First-principles data

Task: estimate the r²SCAN result for Tc₃As₇ (Im3̄m, no. 229).
Answer: density 8.07 g/cc, energy relative to competing phases 24 meV atom⁻¹, E_coh per atom 4.12 eV per atom and DOS at EF 0.46 per eV per atom

Task: estimate the r²SCAN result for Sr₂AlNbO₆ (strontium aluminum niobate) (P3̄m1, no. 164).
Answer: electronic contribution to the dielectric constant from r2SCAN 4.11

Q: What does PBEsol give for gamma-magnesium hydride?
A: The density is 1.48 g/cc.
In experiments on MgH2 (tetragonal, P42/mnm), the density is 1.45 g/cm³ (298 K).

Task: estimate the r²SCAN result for the (001) face of TaP₂ (tantalum diphosphide) (C2/m, no. 12).
Answer: γ_surf 2.06 J/m2

Q: What does PBEsol give for NaAcS₂ (I4₁/amd, no. 141)?
A: The cell volume per atom is 27.0 Å³ per atom.

Task: estimate the r²SCAN result for La₂Co (I4/mcm, no. 140).
Answer: cell volume per atom 28.0 Å³ per atom

Task: estimate the LDA result for Si(110) covered with 1 atomic planes of BeTe and topped with Ir.
Answer: electron SBH 0.811 eV, ideal work of separation 2.24 J/m2 and pinning factor S 0.14

Task: estimate the r²SCAN+rVV10 result for KPd2TlAl (I4/mmm).
Answer: density 7.16 g/cc, E_coh per atom 3.68 eV per atom and DOS at EF 0.292 per eV per atom

Q: What does PBE give for the (100) surface of rock-salt LaS (Fm-3m)?
A: The γ_surf is 0.54 J/m2.

Q: What does r²SCAN give for AcCuSe₂ (Pnma, no. 62)?
A: The E_f is -1.56 eV per atom.

Q: What does LDA give for Mg₂ScSbO₆ (R3, no. 146)?
A: The calculated bandgap is 3.96 eV.

Q: What does RPBE give for AcIrGaSn₂(112) (I4mm, no. 107)?
A: The *CH₃ adsorption energy ΔE from RPBE is 0.71 eV.

Task: estimate the r²SCAN+rVV10 result for the (001) surface of Zr2Br6Cl (C2/m) (against: TiO2).
Answer: E_vac − E_VBM (semilocal DFT) 5.10 eV and E_vac − E_CBM (semilocal DFT) 4.58 eV

Task: estimate the PBE result for NbRh₄(110) (I4/m, no. 87).
Answer: γ_surf 2.41 J/m2

Task: estimate the r²SCAN with spin-orbit coupling result for Ba₂H₂Te (I4/mmm, no. 139).
Answer: r2SCAN spin splitting at the valence band maximum 0.000 meV, r2SCAN-calculated Rashba SOC parameter α of the VB edge 0.00 eV Å, spin splitting at the bottom of the conduction band with the r2SCAN meta-GGA 0.000 meV, r2SCAN Rashba coefficient αR at the CBM 0.00 eV Å and valence-band-edge valley splitting calculated with r²SCAN 0.000 meV

Task: estimate the r²SCAN result for AuTl (P4/nmm, no. 129).
Answer: net spin moment 0.00 μB per atom

Q: What does r²SCAN give for G-phase MnAl₁₂(111)?
A: The workfunction is 4.26 eV.

Task: estimate the r²SCAN result for Fe₂AlB₂ MAB phase.
Answer: density 5.88 g/cc, energy relative to competing phases -62 meV atom⁻¹, E_coh per atom 5.37 eV per atom and DOS at EF 0.13 per eV per atom

Task: estimate the HSE06 result for Sr₉Ti₈GeO₂₇ (R3̄, no. 148).
Answer: calculated bandgap 3.48 eV

Q: What does r²SCAN give for Ti₃Rh₉Pt₆H₂(010) (C2, no. 5)?
A: The γ_surf is 1.22 J/m2.

Q: What does r²SCAN give for KNaCaH₄ (P4/nmm, no. 129)?
A: The cell volume per atom is 17.8 Å³ per atom.

Task: estimate the r²SCAN result for Pt₅Si₂ (I4/mcm, no. 140).
Answer: net spin moment 0.00 μB per atom

Task: estimate the r²SCAN result for antiperovskite trisodium oxybromide.
Answer: STH binding energy 0.62 eV and self-trapped hole (STH) level above Ev 1.52 eV

Q: What does r²SCAN give for Ni2RhPt2 (P4/m)?
A: The net spin moment is 0.71 μB per atom.